Q: What does r²SCAN+rVV10 give for Naᵢ in rhombohedral Bi₂Te₃?
A: The Bader charge of the Na atom (defect charge +1) is 0.82 e.